First-principles data

formula & space group & case & method & remark & result \\
\hline
aqueous-phase scission of the silicon–oxygen bond in Si(OH)$_{2}$F-OSiH$_{3}$ (a molecular model for SiO$_{2}$) by the HF$_{2}$⁻ ion & - & 4 further explicit waters, etchant at 1 mol/L, associative path & r²SCAN-D4/SMD//B3LYP-D4 & this method missed its lab check & Gibbs free energy of the reactant complex relative to the separated reactants at 25 °C 1.7 kJ mol⁻¹; relative Gibbs energy of TS1 (Si-F formation, 25 °C, separated reactants taken as zero) 17.1 kJ mol⁻¹; relative Gibbs energy of intermediate 1 (adduct, 25 °C, separated reactants = 0) -0.9 kJ mol⁻¹; relative Gibbs energy of the adduct INT2 (25 °C, separated reactants as zero) 21.8 kJ mol⁻¹; ΔG‡ for Si-O bond cleavage via TS3 measured from the separated reactants at 25 °C 23.6 kJ mol⁻¹; ΔG of the product complex vs. separated reactants (25 °C) -9.6 kJ mol⁻¹ \\
clean tantalum (110) surface & - & ordered monolayer of the alkyne C10H18 (R-C≡CH → RCC* + ½ H2, R = octyl), 4.35 molecules per nm², 1 per cell & rev-vdW-DF2 & this kind of calculation missed its lab check; such tilts were far too large & chain tilt with respect to the substrate normal 38 degrees \\
a-InGaZnO (In:Ga:Zn = 1:4:1) & - & O atom (bonded to 1 In and 2 Ga; 2.91 Å from the defect) at an O vacancy (charge 0; the missing O was bonded to 1 In, 2 Ga and 1 Zn; nearest metals Ga at 1.5 Å, Zn at 1.8 Å, In at 2.3 Å, Ga at 2.8 Å and Zn at 3.1 Å) & LAK on r²SCAN geometries & such values missed their lab check; a learned potential made the glass; the sign means little, as η is near 1 & nuclear quadrupole coupling constant C_Q of ¹⁷O -5.63 MHz \\
amorphous ternary oxide containing indium and zinc in a mole ratio of 5 to 1 & - & In atom (bonded to 6 O at 2.09 to 2.26 Å), defect-free, quenched sample 3 & r²SCAN with semicore states & such values missed their lab check, which had only other elements; a learned potential made the glass & ¹¹⁵In C_Q -232 MHz \\
CH$_{3}$OH(ads) → CH$_{3}$O(ads) + H(ads) on Ru(0001) at a CH$_{3}$ precoverage of 5.9 nm⁻² & - & 1.02 nm² cell & RPBE//rev-vdW-DF2 & not checked against measurements & reaction energy with each species adsorbed separately -0.49 eV \\
Ga3AlP4 & P-43m & Mn on Al's site, an ordered alloy & HSE & this method missed its lab check on levels & zero-phonon line for electron capture in charge state 0 1.86 eV; lattice reorganization energy λ (e⁻ capture, initial q = 0) 0.21 eV; average phonon energy ⟨ħω⟩ for electron trapping at a defect of charge 0 32 meV; lower limit on the Huang–Rhys factor for electron capture by a center of charge 0 6.7; configuration-coordinate crossing-point barrier for electron capture by the 0 charge state 3.19 eV; peak emission energy E$_{em}$ for electron capture at charge 0 (if radiative) 1.65 eV \\
reaction Mo(PhEt)2* → Mo(PhEt)* + PhEt* on Mo(110) precovered with 1.1 PhEt per nm² & - & 1.75 nm² cell, PhEt: ethylbenzene & r²SCAN+rVV10//rev-vdW-DF2 & the same calculation in rev-vdW-DF2 missed its lab check on clean surfaces' barriers; any barrier to entering the layer is left out; only an estimate, as no saddle converged & saddle-point energy with respect to the gaseous reactant -1.13 eV \\
4H-carborundum & No. 186 & Au$_{\mathrm{Si}}$, 4H polytype, charge -1, spin 1, on the hexagonal site of Si, about Cs symmetry, nucleus: C with 3 Si at 1.82 to 1.85 Å and 1 Au at 2.13 Å, 2.13 Å from the atom with the most spin & HSE & the ground state is unsure & ¹³C hyperfine tensor eigenvalue with the smallest absolute value 1.98 MHz; middle principal component of the carbon-13 HFC tensor (ordered by magnitude) 5.68 MHz; largest-magnitude principal value of the ¹³C hyperfine tensor 44.6 MHz; core spin-polarisation contribution to the ¹³C Fermi contact term -17.7 MHz \\
SnSSe-on-SnS$_{2}$ heterobilayer at a fractional upper-layer shift of 5/12 of the long unit-cell diagonal from the AbC CbA registry, SnSSe ordered Se-Sn-S bottom to top & - & sites lettered from the bottom, anions in capitals, strained to a common lattice, AbC AcB is at 1/3 & r²SCAN+rVV10 & not checked against measurements & stacking energy with respect to AbC AcB 9.63 meV per unit cell; spacing of the atomic planes bounding the van der Waals gap 3.197 Å; potential step ΔV (upper minus lower vacuum) -256.3 mV \\
ordered Hf$_{0.5}$Zr$_{0.5}$O$_{2}$ & No. 7 & Sr$_{\mathrm{Hf}}$–Sr$_{\mathrm{Hf}}$, an ordered alloy, in its lowest form at each charge & r²SCAN & not checked against measurements & relaxation volume (charge state -2, electron reservoir at the VBM) 27.7 Å3; V$_{rel}$ (q = -2, E$_{F}$ = CBM) 23.5 Å3; linear strain dependence of the formation energy under in-plane biaxial tension on (001), defect charge -2, Fermi level pinned at the valence band edge -454 meV/%; rate of change of formation energy with axial tensile strain, stress applied along [100] only, charge -2, electron chemical potential at the valence band maximum -138 meV/% \\
zinc-blende gallium monoarsenide & No. 216 & V$_{\mathrm{As}}$–Be$_{\mathrm{Ga}}$, net spin 1 μB at charge -1 and 0 μB at charge -2 & HISS + one-dimensional multiphonon theory with HSE06 coupling & one charge is never the lowest (negative U); the pair isn't bound at some charges; one vibration describes it poorly; such values missed their lab check badly, and real capture can be far faster & electron trapping cross-section at 300 K, direct multiphonon mechanism, trap charge -1 before capture 2.3e-16 cm² \\
V_Si near the Al$_{2}$O$_{3}$/Si(001) interface & - & 3.0 Å into the Si from interface 2, the lower (001) face of Si against Al2O3, at a site bonded to 4 Si & HISS & one site in one model; includes a wider rearrangement of the stack; the same calculation in HSE06 missed its lab check & thermodynamic transition level ε(-1/-2) relative to the Si valence band maximum 1.17 eV \\